Calculated properties

Formula; Symmetry; System; Method; Remark; Result
intermediate of the gas-phase ligand exchange Ti(N(CH3)2)2Cl2 + AlH3 → TiH(N(CH3)2)2Cl + AlH2Cl; -; singlet, with both the old and the new bonds; PBE0-D3(BJ)//ωB97X-D3(BJ); not checked against measurements; enthalpy at 298 K with respect to the infinitely separated reactants -97.4 kJ mol⁻¹
bare Ag(111); -; ordered monolayer of the phosphonic acid C18H39O3P (R-PO(OH)2 → RPO3* + H2, R = octadecyl); rev-vdW-DF2; this kind of calculation missed its lab check; surface coverage that minimizes the energy per molecule (out of 3.47, 3.97 and 4.63) 3.47 molecules/nm²
reaction MoCp2Cl2* → MoCpCl2* + (Cp)* on Mo(110) precovered with 1.7 (Cp) per nm²; -; 1.75 nm² cell; rev-vdW-DF2; "this method missed its lab check on clean surfaces' barriers; the path may rise further; any barrier to entering the layer is left out; only an estimate, as no saddle converged"; transition-state level on the energy profile, with the gas-phase reactant as zero -2.05 eV
reaction PH* → H* + P* on Al/Cu-terminated θ-CuAl2(101); -; -; r2SCAN+rVV10//rev-vdW-DF2; the same calculation in rev-vdW-DF2 missed its lab check; E_TS − E_IS, with the adsorbed reactant as initial state 0.43 eV
HfO2(-111) (monoclinic, clean surface); -; "Ga atom (in C4H10Ga; bonded to 2 C, and to 2 O of the surface) of the adsorbed product of the step GaEt3 → GaEt2* + Et*, coverage 0.76 per nm²"; r2SCAN ΔSCF on r2SCAN+rVV10 geometries; "not checked against measurements; the product may have lower forms"; "Ga 2p3/2 XPS binding-energy shift referenced to Ga bonded to 3 C in gaseous Ga(C2H5)3 -0.74 eV; initial-state part of the Ga 2p3/2 shift (relative to Ga bonded to 3 C in gaseous GaEt3) 0.26 eV; final-state (screening) part of the Ga 2p3/2 shift (relative to Ga bonded to 3 C in gaseous GaEt3) -1.00 eV"
hydroxylated (-111) surface of monoclinic ZrO2 with 4.5 bridging OH groups per nm²; -; "C atom (bonded to 3 H and C; one of 2 alike) of intact adsorbed Hf(MeCp)2Me(OMe), coverage 0.75 per nm²"; PBEsol ΔSCF on r2SCAN+rVV10 geometries; not checked against measurements; core-level C 1s binding-energy shift (relative to C bonded to 3 H and C in gaseous Hf(MeCp)2Me(OMe)) -0.77 eV
ScAl; Pm-3m; Fe on Sc's site; optB86b-vdW on r2SCAN geometries; "not checked against measurements; may not be converged with the cell's size"; solution energy of Fe relative to bulk Fe and bulk Sc 1.36 eV
theta-Al2O3; C2/m; vacancy of O, on the O site with 3 Al neighbours at a mean 1.79 Å, net spin 0 μB at charge 0 and 1 μB at charge -1; DFT (r2SCAN); one charge would lose its carrier to a band; "mass-weighted displacement ΔQ between charge states 0 and -1 1.45 amu^½ Å; ΔR_max between charge states 0 and -1 0.13 angstrom"
amorphous InGaZnO_x (In/Ga/Zn molar ratio 10/1/1); -; "In atom (bonded to 6 O; 3.37 Å from the defect) at an O vacancy holding two H (charge 0; as two H on metals; the missing O was bonded to 3 In and 1 Ga; nearest metals Ga at 1.8 Å, In at 2.3 Å, In at 2.4 Å, In at 2.5 Å and In at 3.6 Å)"; LAK on r2SCAN geometries; "such values missed their lab check, which had only other elements; a learned potential made the glass; includes a lasting rearrangement of the glass"; ¹¹⁵In quadrupolar coupling constant C_Q -425 MHz
zinc-doped ZrO2 in the polar Pca2_1 phase, Zn on 3.12% of cation sites with compensating V_O on 1.56% of O sites; -; (111) film at 0% biaxial strain, one quasi-random Zr31ZnO63 cell, uniform polarization reversal with the polar and spacer layers swapping roles; HSE06 on r2SCAN+rVV10 geometries; not checked against measurements; ferroelectric switching energy barrier 38.0 meV per formula unit
an extra Ge atom in amorphous AlN; -; mean over cells' lowest sites; HSE06 on r2SCAN geometries; "not checked against measurements; a learned potential made the glass"; charge-state transition level (0/2+) referenced to the VBM 1.93 eV
N-on-O substitutional defect near the amorphous Al2O3/amorphous InGaZn4O7 heterointerface; -; 2.2 Å into the amorphous InGaZn4O7 from interface 1, at a site bonded to 4 Zn; TASK; "one site in one model; a metastable level in HSE06; the glass itself may hold the carrier; includes a wider rearrangement of the stack; not converged with the cell's size; the same calculation in HSE06 missed its lab check"; "+3/+2 trap level above the valence band edge of amorphous InGaZn4O7 0.87 eV; +2/+1 trap level above the valence band edge of amorphous InGaZn4O7 0.22 eV"